Simulation summary

Hf4TlPbB6 (space group #156) / r2SCAN / crystallographic density D_x: 12.11 g/cm³ / cohesive energy E_c: 6.40 eV per atom / N(E_F): 0.215 per eV per atom
SrCaU2O8 (space group P21/m) / r2SCAN / volume per atom: 13.2 Å^3/atom